At the r2SCAN+rVV10 level, a surface O atom (bonded to H and 2 Al; donating an H bond to O; 2.5 Å below the adsorbate-free surface's top heavy atom) beside the adsorbed product of the step O-H* + HfCl4 → O-HfCl3* + HCl on amorphous Al2O3 with 7.2 OH per nm² (coverage 0.90 per nm²) (remark: one small patch, and a learned potential made the glass; the surface is metastable, as it has a lower form; the product may have lower forms) shows an O–H bond length of 1.00 Å, an O–Al bond length of 1.80 Å and a H···O hydrogen-bond length (as donor) of 1.69 Å.
According to r2SCAN+rVV10, a surface O atom (bonded to H and Si, and to Hf of the adsorbate; level with the adsorbate-free surface's top heavy atom) beside the adsorbed product of the step O-HfCl3* + NH3 → O-HfCl2(NH2)* + HCl (earlier: HfCl4 binds at O-H and loses Cl as HCl) on silanol-terminated SiO₂ (α-cristobalite, (101) face) with 4.9 single ≡Si–OH sites per nm² (surface concentration Γ = 0.61 nm⁻²) (remark: the product may have lower forms) has an O–H bond length of 0.97 Å, an O–Si bond length of 1.67 Å and an interatomic distance of the O-Hf bond (substrate to adsorbate) of 2.37 Å.
At the r2SCAN+rVV10 level, a surface O atom (bonded to H and Hf, and to Si of the adsorbate; 0.2 Å above the adsorbate-free surface's top heavy atom) beside intact adsorbed Si(nPr)Cl3 on hydroxylated monoclinic HfO2(-111), with 2.3 terminal OH and 2.3 bridging OH per nm² (coverage 0.76 per nm²) (remark: at best metastable, as a reacted form is lower) shows an O–H bond length of 0.98 Å, an O–Hf bond length of 2.30 Å and an interatomic distance of the O-Si bond (substrate to adsorbate) of 1.71 Å.
According to r2SCAN+rVV10, a surface O atom (bonded to H, Ga and In; level with the adsorbate-free surface's top heavy atom) beside reacted acetic acid (split into C2H3O2 (on In and Zn) and H (on O)) on clean a-InGaZnO₄ slab (surface concentration Γ = 0.86 nm⁻²) (remark: one small patch, and a learned potential made the glass; other products may be lower) has an O–H bond length of 0.96 Å, an O–Ga bond length of 1.87 Å and an O–In bond length of 2.13 Å.